Simulation summary

Within r2SCAN, monoclinic (P21/c) Hf0.5Zr0.5O2 with Gd on 6.25% and Ce on 3.12% of cation sites and compensating vacancies on 1.56% of O sites (relaxed lattice parameters and positions (zero stress), one Zr15Hf14Gd2CeO63 SQS, no configurational averaging) (remark: not checked against measurements) is found to have a shortest pseudocubic lattice parameter of 5.188 angstrom, a length of the middle pseudocubic axis of 5.220 angstrom and a longest pseudocubic lattice parameter of 5.360 angstrom.
Within PBEsol, In/Ta co-substituted ZrO2 (monoclinic, P21/c) with cation fractions of 12.5% and 12.5%, respectively (relaxed lattice parameters and positions (zero stress), one Zr24In4Ta4O64 SQS, no configurational averaging) (remark: not checked against measurements) is found to have a shortest pseudocubic lattice parameter of 5.115 angstrom, a length of the middle pseudocubic axis of 5.198 angstrom and a longest pseudocubic lattice parameter of 5.289 angstrom.
Within PBEsol, t-phase Hf0.5Zr0.5O2 (space group P42/nmc) with 6.25 cation% Ti (on a (001) polar-phase template at -2% epitaxial strain, in its own energetically favored orientation, one Hf15Zr15Ti2O64 quasirandom configuration) (remark: not checked against measurements) is found to have a shortest pseudocubic lattice parameter of 4.914 angstrom, a length of the middle pseudocubic axis of 5.097 angstrom and a longest pseudocubic lattice parameter of 5.129 angstrom.
P21/c Hf0.5Zr0.5O2 with 6.25% of the cations replaced by Sc, charge-balanced by O vacancies at 1.56% site concentration (on a (111) polar-phase template at -1% epitaxial strain, in its own energetically favored orientation, one Hf15Zr15Sc2O63 quasirandom configuration) was studied in LDA (remark: not checked against measurements; the monoclinic phase is strongly distorted), where its shortest pseudocubic lattice parameter equals 5.015 angstrom, its length of the middle pseudocubic axis equals 5.112 angstrom and its longest pseudocubic lattice parameter equals 5.284 angstrom.
t-Hf0.75Zr0.25O2:La (P42/nmc) with 6.25% La on the cation sublattice and 1.56% charge-compensating V_O on the O sublattice (relaxed lattice parameters and positions (zero stress), one Hf23Zr7La2O63 SQS, no configurational averaging) was studied in LDA (remark: not checked against measurements; the tetragonal cell is distorted, and is tetragonal only on average), where its shortest pseudocubic lattice parameter equals 5.068 angstrom, its length of the middle pseudocubic axis equals 5.074 angstrom and its longest pseudocubic lattice parameter equals 5.102 angstrom.
antipolar Pbca-ZrO2 with 12.5% of the host cations replaced by lutetium and 12.5% by niobium (relaxed lattice parameters and positions (zero stress), one Zr24Lu4Nb4O64 SQS, no configurational averaging) was studied in LDA (remark: not checked against measurements), where its shortest pseudocubic lattice parameter equals 4.981 angstrom, its length of the middle pseudocubic axis equals 5.033 angstrom and its longest pseudocubic lattice parameter equals 5.204 angstrom.
P42/nmc-phase HfO2 with 6.25% Gd and 6.25% Sc cation substitution, compensated by vacancies on 3.12% of the O sites (relaxed lattice parameters and positions (zero stress), one Hf28Gd2Sc2O62 SQS, no configurational averaging) was studied in LDA (remark: not checked against measurements; the tetragonal cell is distorted, and is tetragonal only on average), where its shortest pseudocubic lattice parameter equals 5.048 angstrom, its length of the middle pseudocubic axis equals 5.052 angstrom and its longest pseudocubic lattice parameter equals 5.073 angstrom.
Within r2SCAN+rVV10, t-ZrO2:Be (P42/nmc) with 3.12% Be on the cation sublattice and 1.56% charge-compensating V_O on the O sublattice (on a (001) polar-phase template at -2% epitaxial strain, in its own energetically favored orientation, one Zr31BeO63 quasirandom configuration) (remark: not checked against measurements) is found to have a shortest pseudocubic lattice parameter of 4.976 angstrom, a length of the middle pseudocubic axis of 5.112 angstrom and a longest pseudocubic lattice parameter of 5.164 angstrom.
Within PBEsol, non-polar orthorhombic (Pbcn) HfO2 with Mo on 12.5% of the cation sites and compensating vacancies on 6.25% of the cation sites (stress-free, one quasi-random Hf26Mo4O64 cell) (remark: not checked against measurements) is found to have a shortest pseudocubic lattice parameter of 4.868 angstrom, a length of the middle pseudocubic axis of 5.188 angstrom and a longest pseudocubic lattice parameter of 5.718 angstrom.
Within r2SCAN, non-polar orthorhombic (Pbcn) Hf0.5Zr0.5O2 with Gd on 6.25% of the cation sites and F on 3.12% of the anion sites (stress-free, one quasi-random Hf15Zr15Gd2O62F2 cell) (remark: not checked against measurements) is found to have a shortest pseudocubic lattice parameter of 4.995 angstrom, a length of the middle pseudocubic axis of 5.239 angstrom and a longest pseudocubic lattice parameter of 5.734 angstrom.
P42/nmc-phase Hf0.5Zr0.5O2 (tetragonal) (on a (111) polar-phase template at 0% epitaxial strain, in its own energetically favored orientation, one Hf16Zr16O64 quasirandom configuration) was studied in r2SCAN (remark: not checked against measurements), where its shortest pseudocubic lattice parameter equals 5.073 angstrom, its length of the middle pseudocubic axis equals 5.075 angstrom and its longest pseudocubic lattice parameter equals 5.220 angstrom.
Within PBEsol, antipolar orthorhombic (Pbca) Hf0.5Zr0.5O2 doped with 6.25 cat.% Y, charge-compensated by oxygen vacancies on 1.56% of the O sites (on a (111) polar-phase template at +3% epitaxial strain, in its own energetically favored orientation, one Hf15Zr15Y2O63 quasirandom configuration) (remark: not checked against measurements) is found to have a shortest pseudocubic lattice parameter of 5.100 angstrom, a length of the middle pseudocubic axis of 5.143 angstrom and a longest pseudocubic lattice parameter of 5.295 angstrom.